Simulation summary

CoSi (100) [P2$_{1}$3]/In$_{2}$O$_{3}$ (100) [Ia$\bar{3}$]
functional: r2SCAN+rVV10
interfacial dipole: -0.51 eV

BaZnIrO5 (C2/c)
functional: DFT (r2SCAN)
remark: With all its spins parallel, the crystal lies 55 meV per spin above this order in r2SCAN, which is far more than in the model. So its spins don't follow the model, and none of these values can be relied on
Néel temperature T$_{N}$: 66 K
magnetic transition temperature from mean-field theory (MFT): 99 K
Weiss constant θ: -62 K
width of the magnon spectrum: 23 meV
maximum spin-wave velocity: 11 km s⁻¹
velocity of the slowest spin waves: 6.2 km s⁻¹

FeN (F-43m)
functional: DFT (r2SCAN)
per-axis rms displacement of Fe atoms from equilibrium at 0 K: 0.040 Å
per-axis rms displacement of N atoms from equilibrium at 0 K: 0.054 Å

GeIrTe (P2$_{1}$/c)
functional: DFT (r2SCAN)
electric field gradient V$_{zz}$ at Ir: 12.7 ×10²¹ V/m²
electric field gradient asymmetry η at the iridium nucleus: 0.18

KAuSe$_{2}$ (P4/mbm), Au-197 Mossbauer data
functional: r2SCAN+rVV10
Au quadrupole splitting: 2.39 mm/s
electric field gradient V$_{zz}$ at Au: 22.0 ×10²¹ V/m²
electric field gradient asymmetry η at the gold nucleus: 0.39

BaCaLa$_{2}$Co (P4/mmm)
functional: DFT (r2SCAN)
d ln M/d ln V: 13.0

YIrAl$_{2}$ (Cmcm)
functional: DFT (r2SCAN)
electric field gradient V$_{zz}$ at Ir: -7.08 ×10²¹ V/m²
electric field gradient asymmetry η at the iridium nucleus: 0.69
Ir quadrupolar coupling magnitude: 140 MHz
highest nuclear quadrupole resonance frequency of iridium: 75.1 MHz

Cmcm TlI(010) on F-43m SiC(111)B
functional: r2SCAN+rVV10
interface separation energy: 0.63 J/m2
interfacial dipole: -0.66 eV

Sr2HfSnO6 (P21/c), holes
functional: r2SCAN + spin-orbit coupling
peak relaxation-time-normalized power factor at 300 K: 26 ×10¹⁰ W/(m K² s)
peak relaxation-time-normalized power factor at 600 K: 36 ×10¹⁰ W/(m K² s)
peak relaxation-time-normalized power factor at 900 K: 41 ×10¹⁰ W/(m K² s)

GaP0.3125Sb0.6875/AlP0.4375Sb0.5625 on InP(001)
functional: HSE06 + spin-orbit coupling
electron barrier from GaP$_{0.3125}$Sb$_{0.6875}$ into AlP$_{0.4375}$Sb$_{0.5625}$: -0.042 eV
theoretical E$_{g}$(GaP$_{0.3125}$Sb$_{0.6875}$): 0.926 eV

Y$_{2}$CoPt$_{4}$Ge$_{3}$ (P$\bar{4}$m2)
functional: r2SCAN + spin-orbit coupling
anisotropy constant K: -0.092 MJ/m³
magnetocrystalline anisotropy (MCA): -0.10 meV per magnetic atom

La$_{2}$Fe$_{2}$Ge$_{2}$N (C2/m)
functional: DFT (r2SCAN)
Néel temperature T$_{N}$: 203 K
magnetic transition temperature from mean-field theory (MFT): 862 K
width of the magnon spectrum: 268 meV
maximum spin-wave velocity: 89 km s⁻¹

Ba$_{4}$RhPt (P2$_{1}$/c)
functional: DFT (r2SCAN)
magnetic moment: 0.00 μ_B/atom

AlVO$_{3}$ (P1)
functional: DFT (r2SCAN)
Weiss constant θ: -78 K

wurtzite AlN (P63mc), N on Al's site
functional: hybrid DFT (HSE06)
E(2+/+) - E$_{VBM}$: 1.35 eV
E$_{CBM}$ - E(2+/+): 4.25 eV
E(+/0) - E$_{VBM}$: 2.37 eV
E$_{CBM}$ - E(+/0): 3.23 eV
E(0/-) - E$_{VBM}$: 2.81 eV
E$_{CBM}$ - E(0/-): 2.79 eV

wollastonite-type calcium metagermanate, point defect Ge$_{\mathrm{i}}$, growth conditions most conducive to defect formation
functional: r2SCAN with HSE06 band edges
remark: further charges may be stable
formation energy (charge +1, Fermi level at VBM): -0.09 eV

HfNiIrGa (I-4m2)
functional: DFT (r2SCAN)
electric field gradient V$_{zz}$ at Ir: -12.1 ×10²¹ V/m²
electric field gradient asymmetry η at the iridium nucleus: 0.00
Ir quadrupolar coupling magnitude: 239 MHz
highest nuclear quadrupole resonance frequency of iridium: 120 MHz

Cu$_{2}$HgSiTe$_{3}$Se (Cm)
functional: GW (G0W0@HSE06)
theoretical bandgap: 0.94 eV

Rb$_{3}$Ag$_{2}$CuCl$_{8}$ (C2/m)
functional: r2SCAN+U+rVV10
volume per atom: 27.6 A^3/atom

C$_{16}$H$_{11}$NO (P$\bar{1}$)
functional: r2SCAN+rVV10 shifted to the HSE06 gap
Abbe number V$_{d}$: 5.2

luzonite-type In$_{0.75}$Ga$_{0.25}$As (P$\bar{4}$3m), point defect v$_{\mathrm{Ga}}$
functional: hybrid DFT (HSE06)
E(3+/+) - E$_{VBM}$: 0.10 eV
E$_{CBM}$ - E(3+/+): 0.48 eV
E(+/0) - E$_{VBM}$: 0.58 eV
E$_{CBM}$ - E(+/0): 0.00 eV

V$_{2}$MnAl (Immm)
functional: r2SCAN + spin-orbit coupling
μ$_{orb}$ of Mn (spins ∥ b): 0.011 μB
m$_{L}$(Mn) with spins along the a direction: 0.010 μB

rhombohedral lanthanum oxide fluoride, point defect F$_{\mathrm{i}}$, growth conditions most conducive to defect formation
functional: r2SCAN with HSE06 band edges
ΔH$_{f}$ (E$_{F}$ = E$_{VBM}$ + E$_{g}$/2): -0.24 eV

Pm-3m Pd3Sn(100) on F-43m GaSb(100)
functional: r2SCAN+rVV10
interfacial dipole: 0.41 eV

Sr$_{2}$MgSbAs (Cmc2$_{1}$)
functional: HSE06 + spin-orbit coupling
undoped thermopower at 600 K with ∇T along a: -418 μV K⁻¹
intrinsic Seebeck coefficient along the b axis at 600 K: -123 μV K⁻¹
intrinsic Seebeck coefficient along the b axis at 900 K: 4 μV K⁻¹
thermoelectric power of the undoped crystal parallel to the c axis at 600 K: -495 μV K⁻¹

Pm-3m LaPd3(100) on Pnma BiCuS2(001)
functional: r2SCAN+rVV10 with HSE06 band edges
remark: this method failed a lab check: a barrier's change between two metals on one substrate
Schottky barrier Φ$_{n}$: -0.06 eV

Mg$_{2}$ScTi$_{3}$S$_{8}$ (R$\bar{3}$m)
functional: DFT (r2SCAN)
magnetic transition temperature from mean-field theory (MFT): 158 K
Weiss constant θ: 149 K

CoPdAu (P4/nmm)
functional: DFT (r2SCAN)
Au quadrupolar coupling magnitude: 10.8 MHz
highest nuclear quadrupole resonance frequency of gold: 5.42 MHz

KLi$_{4}$NbO$_{5}$ (P$\bar{1}$), point defect v$_{\mathrm{O}}$, Wyckoff position 2i (0.42, 0.71, 0.87)
functional: r2SCAN with HSE06 band edges
classical activation barrier to radiationless hole capture at a centre of charge +1: 0.76 eV

PtAgSn2 (P-3m1)
functional: DFT (r2SCAN)
electric field gradient V$_{zz}$ at Pt: -5.58 ×10²¹ V/m²
electric field gradient asymmetry η at the platinum nucleus: 0.00

Ba$_{6}$RhPd$_{2}$Pt (R3)
functional: DFT (r2SCAN)
electric field gradient V$_{zz}$ at Pt: -6.03 ×10²¹ V/m²
electric field gradient asymmetry η at the platinum nucleus: 0.00

rock salt-type KCl (001)–AgMg (110) interface
functional: r2SCAN+rVV10
interlayer distance at the interface: 3.13 Å